[PBE] CuAlTeSe (Pnma): calculated least direct gap = 1.44 eV
[HSE06] mercury tin selenide Hg2SnSe4 (I-4): calculated least direct gap = 1.04 eV
[HSE06] intermetallic Cs2PbSn (Pmmn): calculated least direct gap = 1.43 eV
[r²SCAN] MgZn2P2 (P42/nmc): calculated least direct gap = 0.61 eV